Computed values

Crystal  Space group  Case  Method  Result
WS2  -  two-dimensional structure, +1% equibiaxial in-plane strain  DFT (PBE)  mean nearest-neighbour distance 2.427 Å; thickness d from the bottommost to the topmost atom 3.124 Å; minimum first-shell coordination distance d_min of S 2.427 Å; largest S–ligand distance in the first coordination shell 2.427 Å
GaAl3P2Sb2  P-4m2  +3% biaxial strain in the (001) plane, other dimensions held  DFT (PBE)  mean nearest-neighbour distance 2.564 Å; minimum first-shell coordination distance d_min of Al 2.489 Å; largest Al–ligand distance in the first coordination shell 2.690 Å
10H-SiC  P3m1, #156  uniaxial ε_[0001] = +2%, ε⊥ = 0  DFT (PBEsol)  mean nearest-neighbour distance 1.892 Å; minimum first-shell coordination distance d_min of Si 1.891 Å; largest Si–ligand distance in the first coordination shell 1.923 Å
CaLaPd4Ge4  C2/m  +3% uniaxial strain along [010], other dimensions held  DFT (PBEsol)  mean nearest-neighbour distance 2.631 Å; minimum first-shell coordination distance d_min of Ge 2.458 Å; largest Ge–ligand distance in the first coordination shell 2.565 Å
Mn2Fe2PdNi3  P4mm  +1.5% uniaxial strain along [001], other dimensions held  DFT (PBEsol)  mean nearest-neighbour distance 2.513 Å; minimum first-shell coordination distance d_min of Fe 2.482 Å; largest Fe–ligand distance in the first coordination shell 2.657 Å
GeSc2Se2Te2  I-4m2, #119  uniaxial ε_[100] = +2.25%, ε⊥ = 0  DFT (r2SCAN)  mean nearest-neighbour distance 2.796 Å; minimum first-shell coordination distance d_min of Se 2.735 Å; largest Se–ligand distance in the first coordination shell 2.904 Å
Pb2Ge2SSeTe2  Pm, #6  in the unit cell of Sn2Ge2SSeTe2  rev-vdW-DF2  mean nearest-neighbour distance 2.735 Å; Pb-site bond distance averaged over the first neighbor shell 3.172 Å
Ca2Cd2AlAs  P-6  +1% biaxial strain in the (0001) plane, other dimensions held  DFT (PBEsol)  mean nearest-neighbour distance 2.892 Å; minimum first-shell coordination distance d_min of Al 2.751 Å; largest Al–ligand distance in the first coordination shell 3.167 Å
Co3Ni2Si10  R-3m, #166  uniaxial ε_[1-100] = -3%, ε⊥ = 0  DFT (r2SCAN)  mean nearest-neighbour distance 2.253 Å; minimum first-shell coordination distance d_min of Co 2.229 Å; largest Co–ligand distance in the first coordination shell 2.314 Å
VSe2  -  two-dimensional structure  DFT (PBE)  mean nearest-neighbour distance 2.495 Å; thickness d from the bottommost to the topmost atom 3.151 Å; unit-cell edge length a 3.351 Å; mean distance between the vanadium site and the 6 closest atoms 2.495 Å
CdHgZn2S4  P3m1, #156  +2% biaxial strain in (10-10), no Poisson relaxation  DFT (PBEsol)  mean nearest-neighbour distance 2.404 Å; minimum first-shell coordination distance d_min of Cd 2.512 Å; largest Cd–ligand distance in the first coordination shell 2.550 Å
willemite-II Si3N4  -  -4.5% biaxial strain in (110), no Poisson relaxation  DFT (PBEsol)  mean nearest-neighbour distance 1.695 Å; minimum first-shell coordination distance d_min of Si 1.692 Å; largest Si–ligand distance in the first coordination shell 1.713 Å
TiRu  Pm-3m, #221  in the unit cell of ZrRu  DFT (r2SCAN)  mean nearest-neighbour distance 2.824 Å; mean distance between the titanium site and the 8 closest atoms 2.824 Å
HfVTi2O8  Cmmm, #65  uniaxial ε_[100] = +1.6%, ε⊥ = 0  DFT (PBEsol)  mean nearest-neighbour distance 1.946 Å; minimum first-shell coordination distance d_min of O 1.913 Å; largest O–ligand distance in the first coordination shell 2.072 Å
Fe2In  Cmmm, #65  in the unit cell of Fe2Al  DFT (PBEsol)  mean nearest-neighbour distance 2.386 Å; mean distance between the indium site and the 14 closest atoms 2.626 Å
Li8S  Immm, #71  in the unit cell of Ag8S  DFT (PBEsol)  mean nearest-neighbour distance 2.443 Å; Li-site bond distance averaged over the first neighbor shell 2.902 Å